According to r2SCAN, a (100)-oriented surface of YMn₄C₄ (I4/m) has a surface formation energy of 1.94 J/m².
At the r²SCAN+rVV10 level, LiGaBr$_4$ (#14) shows a volume of 27.9 Å³ per atom.
At the r2SCAN level, Ru$_3$Pt$_3$Ga (#99) shows a net spin moment of 0.00 μB/atom.
At the r²SCAN+rVV10 level, RhInSb$_2$ (#14) shows a volume of 22.7 Å³ per atom.
At the r2SCAN level, LiPaUO$_6$ (#12) shows a density ρ of 8.67 g/cc, an energy relative to the most stable decomposition products of 31 meV atom⁻¹ and an energy of cohesion of 6.71 eV atom⁻¹.
According to r²SCAN+rVV10, GdBrF (10$\bar{1}$2) (#186) (remark: perhaps lowered by a distortion) has a surface formation energy of 0.39 J/m².
According to r2SCAN, Zn$_5$N$_3$ (#162) has a volume of 13.0 Å³ per atom.
According to G0W0@r²SCAN (with r²SCAN's spin-orbit coupling added), PbSnSe3 (P21/m) has a calculated minimum direct band gap (G0W0+SOC) of 0.82 eV and a smallest vertical gap minus band gap by single-shot GW including spin-orbit effects of 0.01 eV.
At the HSE06 level, V$_2$W$_2$O$_9$ (#167) shows an enthalpy of formation of -2.32 eV atom⁻¹.
According to r2SCAN, Mn$_3$Ni$_2$Be$_{20}$Al$_5$ (#44) has a compression modulus of 132 GPa.
At the r²SCAN+U level, MgPdV$_2$O$_6$ (#1) shows a max. atomic moment of 0.76 Bohr magnetons, a magnetisation μ$_{0M}$ of 0.00 T and an energy of the lowest non-ferromagnetic order relative to the ferromagnetic state of -1 meV per magnetic atom.
At the r²SCAN+rVV10 level, VCr$_2$CoAs$_3$ (#12) (remark: the magnetic order is undecided) shows a net spin moment of 0.31 μB/atom.
According to r²SCAN, harmonic, Y$_4$Rh$_7$Ge$_6$ (#229) has a r2SCAN wavenumber of the lowest Γ-point optical phonon (negative when imaginary) of 74 cm^-1, a maximum Γ-point phonon frequency ω$_{max}$ (r²SCAN, no non-analytic term correction) of 257 cm^-1, an ω$_{min}$ at cell-doubling q-points (r2SCAN, negative if imaginary) of 68 cm^-1, a largest imaginary phonon frequency (r2SCAN, given as negative, 0 if none) of 0 cm^-1, a highest r2SCAN phonon frequency of 257 cm^-1 and a r²SCAN mean phonon frequency of 164 cm^-1.
According to r2SCAN, La$_3$RuPb (#63) has a compression modulus of 44 GPa.
At the r2SCAN level, Ni$_2$GaAs (#31) shows a volume of 13.4 Å³ per atom.
According to r²SCAN+rVV10, Sr$_2$CdO$_3$ (#164) has an enthalpy of formation of -2.45 eV atom⁻¹.
According to PBEsol, FeNiSi (Pnma) has a density ρ of 7.54 g/cc, an energy relative to the most stable decomposition products of 99 meV atom⁻¹ and an electronic density of states at the Fermi level N(E$_F$) of 0.94 per eV per atom.
According to r2SCAN, Cr$_2$MnGaC (#123) has a calculated electronic band gap of 0.00 eV.
According to r2SCAN, Y2Si5 (I41/amd) has a net spin moment of 0.00 μB/atom.
At the r²SCAN+rVV10 level, Er(OH)Se (Pnma) shows a density ρ of 7.58 g/cc and an energy relative to the most stable decomposition products of 0 meV atom⁻¹.
Experimentally, Mn (β, P4332) has a formation enthalpy of 2 kJ/mol (298 K). According to r2SCAN, hexagonal close-packed Mn (no spin) has an enthalpy of formation of 0.54 eV atom⁻¹.
According to r2SCAN, Sc$_3$B$_4$C (01$\bar{1}$5) (#166) has a workfunction of 3.11 eV.
According to HSE06, Na6Li2Co5MnW6O28 (Cm) has a calculated direct gap E$_g$^dir of 2.52 eV, a density ρ of 5.23 g/cc and an energy relative to the most stable decomposition products of 75 meV atom⁻¹.
At the r²SCAN+rVV10 level, NiSnSb$_2$S$_6$ (#14) shows a max. atomic moment of 1.37 Bohr magnetons, a magnetisation μ$_{0M}$ of 0.00 T and an energy of the lowest non-ferromagnetic order relative to the ferromagnetic state of -14 meV per magnetic atom.